First-principles data

r²SCAN + a Boltzmann size-effect model gives ZrSi2-type LuGe2 ((110) top surface, current along [001], single crystal with fully diffuse surfaces) (remark: not checked against measurements; its bulk resistivity comes from a calculation that missed its lab check) a resistivity of a 5 nm wide square wire at 295 K of 33.4 μΩ·cm, a resistivity of a 10 nm wide square wire at 295 K of 24.5 μΩ·cm and a resistivity of a 20 nm wide square wire at 295 K of 20.2 μΩ·cm.

r²SCAN + a Boltzmann size-effect model gives trigonal Al3Pt2 [P-3m1, no. 164] ((10-10) top surface, current in that plane and perpendicular to [-12-10], single crystal with fully diffuse surfaces) (remark: not checked against measurements; its bulk resistivity comes from a calculation that missed its lab check) a resistivity of a 5 nm wide square wire at 295 K of 52.1 μΩ·cm, a resistivity of a 10 nm wide square wire at 295 K of 32.7 μΩ·cm and a resistivity of a 20 nm wide square wire at 295 K of 21.7 μΩ·cm.